Mg$_2$SnZn$_3$S$_3$Se$_3$ in P31m, (10$\bar{1}$0) slab, 12.1 Å thick film by DFT-PBE -> calculated band gap 1.54 eV
InNa3O2 in Pmmm, Zn substituting for In, 1 in 4 by PET-MAD-S 1.6 (machine-learned potential) -> substitution energy -0.75 eV
InSbSeTe$_2$ in R3m, two-dimensional crystal, 2-layer slab by DFT-r2SCAN (remark: doubtful) -> ionization potential 4.51 eV
manganese diboride (MnB$_2$) in P6/mmm, zirconium incorporated on the manganese sublattice ($\mathrm{Zr_{Mn}}$), on 1 of 8 sublattice sites by DFT-PBE (remark: doubtful: it includes the strain energy of another functional's geometry) -> substitution energy -0.58 eV
Al$_6$SbAs$_5$ in P31m, (10$\bar{1}$0) slab, 6.1 Å thick film by SCAN -> electron affinity 4.52 eV
PbSc$_2$SnO$_6$ in R3 by DFT-PBEsol -> hole mass (harmonic mean over directions) 2.541 m_e
V4GaS8 in F-43m, (001) surface, 4.8 Å film by WC -> largest spin moment on one atom 0.689 μB
Hf2TiSe6 in C2/m by vdW-DF-cx -> density of states within about 0.4 eV of the Fermi level 0.209 states/eV per atom
ZnO in P42/mnm, N substituting for O, 1 in 16 by RPBE -> net spin moment of the cell 0.989 μB, largest spin moment on one atom 0.379 μB
Ga$_3$As$_2$Sb in I$\bar{4}$m2, (1 0 0) slab, 4.1 Å thick film by PBE+D3(BJ) (remark: doubtful: it includes the strain energy of another functional's geometry) -> surface energy 0.63 J/m2
FeNiAs$_4$ in R$\bar{3}$m, (11$\bar{2}$0) slab, 8.2 Å thick film by DFT-PBEsol (remark: doubtful) -> work function 4.78 eV
Ni2In-type Zr$_2$Al by DFT-PBE -> calculated band gap 0.00 eV [experiment: Zr2Al (phase not stated): band gap 0 eV (metallic, no gap)]
TiTaSi$_2$ in P$\bar{6}$m2, niobium incorporated on the tantalum sublattice ($\mathrm{Nb_{Ta}}$), on 1 of 9 sublattice sites by DFT-PBEsol -> density of states within about 0.4 eV of the Fermi level 0.501 states/eV per atom
PtNiGeSi in Pmn2$_1$ by AM05 -> density of states within about 0.2 eV of the Fermi level 0.290 states/eV per atom
MoFeGa in I4mm, (1 0 0) slab, 7.1 Å thick film by revPBE (remark: doubtful) -> density of states within about 0.2 eV of the Fermi level 1.033 states/eV per atom
Rb$_2$O$_6$IBr in R3m by GW (G0W0 from PBEsol) -> calculated band gap 5.59 eV